## RuTa2 (I4/mmm, No. 139)
r²SCAN+SOC results
electronic density of states near the Fermi level (within about 0.2 eV): 0.889 states/eV per atom
Fermi velocity averaged over the Fermi surface: 3.757 10⁵ m/s

## In2Zn2NiPdTi2 (P-4m2, No. 115), in the Zr2PdNiZn2In2 lattice
LDA results
electronic density of states near the Fermi level (within about 0.2 eV): 0.568 states/eV per atom

## PtMn2W (P4/mmm, No. 123)
PBEsol+SOC results
electronic density of states near the Fermi level (within about 0.2 eV): 0.802 states/eV per atom
highest spin moment of any atom: 1.147 μB
largest magnitude of the atomic orbital moment μL: 0.018 μB

## CdLa (Cmcm, No. 63)
LDA results
electronic density of states near the Fermi level (within about 0.2 eV): 1.112 states/eV per atom
Fermi velocity averaged over the Fermi surface: 3.031 10⁵ m/s

## LaNi4Ga (Cmmm)
r2SCAN results
electronic density of states near the Fermi level (within about 0.2 eV): 0.458 states/eV per atom
intraband plasma frequency ωp (isotropic average): 3.201 eV
directionally averaged resistivity–mean free path product: 20.67 10⁻¹⁶ Ω m²

## Sn2Mn2Sr (I4/mmm, No. 139)
r2SCAN results
electronic density of states near the Fermi level (within about 0.2 eV): 0.263 states/eV per atom
highest spin moment of any atom: 4.034 μB

## TaW (Cmme)
AM05 results
electronic density of states near the Fermi level (within about 0.2 eV): 0.677 states/eV per atom
Fermi velocity averaged over the Fermi surface: 5.978 10⁵ m/s

## InAgAuCu (P4_2/mmc, No. 131), in the PdAuAgIn lattice
PBEsol results
electronic density of states near the Fermi level (within about 0.2 eV): 0.316 states/eV per atom

## RuAl (I41/amd), on the lattice of RuPt
HSE12s+SOC results
electronic density of states near the Fermi level (within about 0.2 eV): 0.835 states/eV per atom
Fermi velocity averaged over the Fermi surface: 3.300 10⁵ m/s

## YAl2 (yttrium dialuminide) (P6/mmm, No. 191), (0001) biaxial strain, ε = +2%
LDA results
electronic density of states near the Fermi level (within about 0.2 eV): 0.399 states/eV per atom
Fermi velocity averaged over the Fermi surface: 5.695 10⁵ m/s
half-trace of the in-plane stress tensor (compression negative): 3.041 GPa

## Sc2CH2 (P-3m1), -0.5% biaxial strain in the (0001) plane
PBEsol results
electronic density of states near the Fermi level (within about 0.2 eV): 0.143 states/eV per atom
E_strain: 0.475 meV per atom
half-trace of the in-plane stress tensor (compression negative): -1.494 GPa

## Ga2PdLaSi (Imm2, No. 44)
WC results
electronic density of states near the Fermi level (within about 0.2 eV): 0.263 states/eV per atom

## CoRhCaP2 (I-4m2, No. 119)
r2SCAN results
electronic density of states near the Fermi level (within about 0.2 eV): 0.448 states/eV per atom
spin polarization P close to the Fermi level: 24.91 %
highest spin moment of any atom: 1.107 μB

## AgRuCo (I4mm, No. 107)
PBEsol+SOC results
electronic density of states near the Fermi level (within about 0.2 eV): 1.291 states/eV per atom
highest spin moment of any atom: 0.847 μB
largest magnitude of the atomic orbital moment μL: 0.024 μB

## CaZn3Ga (I4mm), on the lattice of SrZn3Ga
HISS+SOC results
electronic density of states near the Fermi level (within about 0.2 eV): 0.346 states/eV per atom

## NbTa5CN2 (P3m1, No. 156)
TM results
remark: doubtful
electronic density of states near the Fermi level (within about 0.2 eV): 0.376 states/eV per atom

## GaY2C (R-3m, No. 166)
optB86b-vdW results
electronic density of states near the Fermi level (within about 0.2 eV): 0.863 states/eV per atom
Fermi velocity averaged over the Fermi surface: 2.985 10⁵ m/s

## GaMo2C MAX phase, (0001) biaxial strain, ε = +2%
r²SCAN+rVV10 results
electronic density of states near the Fermi level (within about 0.2 eV): 0.537 states/eV per atom
E_strain: 6.670 meV per atom
half-trace of the in-plane stress tensor (compression negative): 4.021 GPa

## Ti2NbMg (P4/mmm)
PBEsol results
electronic density of states near the Fermi level (within about 0.2 eV): 1.275 states/eV per atom
Fermi velocity averaged over the Fermi surface: 2.595 10⁵ m/s
polycrystalline shear modulus in the Voigt-Reuss-Hill approximation: 32.28 GPa
Young's modulus (Voigt–Reuss–Hill average): 85.86 GPa
second-order elastic constant C11: 130.0 GPa
second-order elastic constant C12: 101.8 GPa

## Sn2Se3 (R-3m)
vdW-DF-cx results
electronic density of states near the Fermi level (within about 0.2 eV): 0.388 states/eV per atom

## Sn4Se5 (I4/m), on the lattice of Sn4S5
HSE06 results
electronic density of states near the Fermi level (within about 0.2 eV): 0.332 states/eV per atom

## NiIr2 (Immm, No. 71)
PBEsol results
electronic density of states near the Fermi level (within about 0.2 eV): 1.097 states/eV per atom
Fermi velocity averaged over the Fermi surface: 3.731 10⁵ m/s
intraband plasma frequency ωp (isotropic average): 6.251 eV
directionally averaged resistivity–mean free path product: 5.994 10⁻¹⁶ Ω m²

## SnTi4MgC2 (P-6m2, No. 187)
HSE06 results
electronic density of states near the Fermi level (within about 0.2 eV): 0.305 states/eV per atom

## TiLa2Te (R-3m, No. 166)
LDA results
remark: not the ground state
electronic density of states near the Fermi level (within about 0.2 eV): 1.678 states/eV per atom
Fermi velocity averaged over the Fermi surface: 1.564 10⁵ m/s
spin polarization P close to the Fermi level: 59.33 %
highest spin moment of any atom: 1.163 μB

## LuPd4In (F-43m)
AM05 results
electronic density of states near the Fermi level (within about 0.2 eV): 0.552 states/eV per atom

## Mo2ZrSiC4 (P3m1, No. 156)
HSE06 results
electronic density of states near the Fermi level (within about 0.2 eV): 0.244 states/eV per atom

## Rh2PdZn3 (P4/mmm), +1% biaxial strain in the (100) plane
r2SCAN results
electronic density of states near the Fermi level (within about 0.2 eV): 0.373 states/eV per atom
E_strain: 1.730 meV per atom
half-trace of the in-plane stress tensor (compression negative): 2.093 GPa

## Ga2Ni3Mn (P-3m1, No. 164), (0001) biaxial strain, ε = +1.5%
LDA (VWN) results
electronic density of states near the Fermi level (within about 0.2 eV): 0.620 states/eV per atom
spin polarization P close to the Fermi level: -27.30 %
highest spin moment of any atom: 3.269 μB

## AgAu5 (P-62m, No. 189), +2.25% shear deformation between [0001] and [11-20]
HSE06 results
electronic density of states near the Fermi level (within about 0.2 eV): 0.239 states/eV per atom
E_strain: 0.750 meV per atom
τ_shear: 0.577 GPa

## Ni2SrP2 (I4/mmm, No. 139)
HSE06 results
electronic density of states near the Fermi level (within about 0.2 eV): 0.450 states/eV per atom

## VTiS2Se2 (P-3m1, No. 164)
HSE06+D3(BJ) results
electronic density of states near the Fermi level (within about 0.2 eV): 0.106 states/eV per atom
spin polarization P close to the Fermi level: 2.48 %
highest spin moment of any atom: 1.317 μB

## InLaSi2 (P-3m1, No. 164)
PBEsol results
electronic density of states near the Fermi level (within about 0.2 eV): 0.290 states/eV per atom